Simulation summary

Within LDA, a neutral Ge vacancy in C54 TiGe2 (space group Fddd) (36-atom cell, Ti-rich) is found to have a defect formation enthalpy ΔHf of 1.18 eV.